{"compound": "trigonal As2Se5Sn2", "space_group": "No. 164", "system": "sulfur dopant on a selenium site (next to 3 As), sublattice concentration 1/20", "method": "r2SCAN+rVV10", "computed energy separation between the highest filled and lowest empty states [eV]": 0.273}
{"compound": "monoclinic SeSnTeZn", "space_group": "No. 8", "method": "SG4", "computed energy separation between the highest filled and lowest empty states [eV]": 0.157}
{"compound": "orthorhombic BaV2O6 (barium metavanadate)", "space_group": "No. 21", "system": "phosphorus dopant on an oxygen site (site 1 of 5), sublattice concentration 1/18", "method": "HSE06 hybrid DFT", "computed energy separation between the highest filled and lowest empty states [eV]": 1.648, "total magnetic moment per cell [Bohr magnetons]": 1, "largest atomic spin magnetic moment [Bohr magnetons]": 0.388}
{"compound": "YbMnSb2", "space_group": "P4/nmm", "system": "neutral Sb vacancy (8-fold site), 32-atom cell", "method": "r2SCAN meta-GGA", "remark": "doubtful: the moment doesn't fit the electron count, so bands are partly filled on this k-mesh", "computed energy separation between the highest filled and lowest empty states [eV]": 0.000}
{"compound": "monoclinic ordered K1.5Na0.5AuSb", "space_group": "No. 6", "system": "lead dopant on a gold site, sublattice concentration 1/8", "method": "DFT (PBEsol)", "computed energy separation between the highest filled and lowest empty states [eV]": 0.000}
{"compound": "monoclinic ordered In1.5Ga0.5NAs", "space_group": "No. 8", "method": "DFT (PBEsol)", "computed energy separation between the highest filled and lowest empty states [eV]": 0.000}
{"compound": "rhombohedral ordered Ga1.25Al0.75NP", "space_group": "No. 160", "system": "carbon dopant on a nitrogen site (site 2 of 4), sublattice concentration 1/12", "method": "DFT (PBEsol)", "computed energy separation between the highest filled and lowest empty states [eV]": 0.000}
{"compound": "TiS2", "space_group": "I41/amd", "system": "Pd substituting for Ti, 1 in 8", "method": "DFT-LDA", "computed energy separation between the highest filled and lowest empty states [eV]": 0.000}
{"compound": "triclinic GaOPS3", "space_group": "No. 1", "system": "chlorine dopant on an oxygen site, 16.7% Cl substitution", "method": "r2SCAN meta-GGA", "computed energy separation between the highest filled and lowest empty states [eV]": 0.974}
{"compound": "In3Al3As4Sb2", "space_group": "Cm", "system": "neutral Sb interstitial, 36-atom cell", "method": "revTPSS", "computed energy separation between the highest filled and lowest empty states [eV]": 0.000}
{"compound": "InAl2As2Sb", "space_group": "P3m1", "system": "neutral Sb vacancy (next to 1 Al and 3 In), 48-atom cell", "method": "SCAN+rVV10", "computed energy separation between the highest filled and lowest empty states [eV]": 0.000}
{"compound": "rhombohedral IrO6Sc3", "space_group": "No. 148", "system": "neutral iridium vacancy (site 1 of 2), 40 atoms/cell", "method": "DD-RSH-CAM", "computed energy separation between the highest filled and lowest empty states [eV]": 2.668, "total magnetic moment per cell [Bohr magnetons]": 1, "largest atomic spin magnetic moment [Bohr magnetons]": 0.808}
{"compound": "pyrochlore calcium pyrotantalate", "system": "gold dopant on a tantalum site, sublattice concentration 1/8", "method": "B3LYP", "computed energy separation between the highest filled and lowest empty states [eV]": 1.619}
{"compound": "triclinic ordered Sn0.2Ge0.4Si0.4", "space_group": "No. 2", "system": "lead dopant on a tin site, sublattice concentration 1/6", "method": "BLYP", "computed energy separation between the highest filled and lowest empty states [eV]": 0.108}
{"compound": "Cu6MnWSe8", "space_group": "P-4m2", "system": "neutral Se interstitial, 32-atom cell", "method": "HSE06 hybrid DFT", "computed energy separation between the highest filled and lowest empty states [eV]": 0.000, "total magnetic moment per cell [Bohr magnetons]": 6, "largest atomic spin magnetic moment [Bohr magnetons]": 4.103}
{"compound": "rhombohedral CaSnO3 (calcium tin oxide)", "space_group": "No. 148", "system": "copper dopant on a tin site, sublattice concentration 1/6", "method": "DD-RSH-CAM", "computed energy separation between the highest filled and lowest empty states [eV]": 0.000, "total magnetic moment per cell [Bohr magnetons]": 1, "largest atomic spin magnetic moment [Bohr magnetons]": 1.271}
{"compound": "triclinic SeS (selenium monosulfide)", "space_group": "No. 1", "system": "chlorine dopant on a selenium site (site 1 of 3), sublattice concentration 1/12", "method": "GW (G0W0 from r2SCAN)", "computed energy separation between the highest filled and lowest empty states [eV]": 1.259}
{"compound": "orthorhombic BaCu4Se3", "space_group": "No. 63", "method": "DFT (PBEsol)", "computed energy separation between the highest filled and lowest empty states [eV]": 0.000}
{"compound": "monoclinic In5N2P3", "space_group": "No. 8", "method": "HSE06 hybrid DFT", "computed energy separation between the highest filled and lowest empty states [eV]": 0.000}
{"compound": "ScMnO3", "space_group": "P21/c", "method": "DFT (PBEsol)", "remark": "not the ground state", "computed energy separation between the highest filled and lowest empty states [eV]": 0.142}
{"compound": "Sn2Ge3Si7", "space_group": "Cm", "system": "neutral Si vacancy (site 2 of 7), 36-atom cell", "method": "r2SCAN meta-GGA", "computed energy separation between the highest filled and lowest empty states [eV]": 0.000}
{"compound": "rhombohedral AtCuO2Sr2", "space_group": "No. 166", "system": "nickel dopant on a copper site, sublattice concentration 1/4", "method": "HSE06 hybrid DFT", "computed energy separation between the highest filled and lowest empty states [eV]": 2.423, "total magnetic moment per cell [Bohr magnetons]": 1, "largest atomic spin magnetic moment [Bohr magnetons]": 0.938}
{"compound": "orthorhombic BaLa2O4", "space_group": "No. 63", "system": "phosphorus dopant on an oxygen site (next to 2 Ba and 2 La), 6.25% P substitution", "method": "HISS", "computed energy separation between the highest filled and lowest empty states [eV]": 1.695, "total magnetic moment per cell [Bohr magnetons]": 1, "largest atomic spin magnetic moment [Bohr magnetons]": 0.627}
{"compound": "AsTe", "space_group": "P-3m1", "method": "vdW-DF-cx", "computed energy separation between the highest filled and lowest empty states [eV]": 0.000}